According to BEEF-vdW on rev-vdW-DF2 geometries, an ordered monolayer of the thiol C4H10S (R-SH → RS* + ½ H2, R = butyl) on clean Ru(10-10) (remark: not checked against measurements; a small difference, which magnifies errors) has a reaction energy per added molecule (on going from 3.49 to 4.36 per nm², negative if favourable) of -2.8 eV.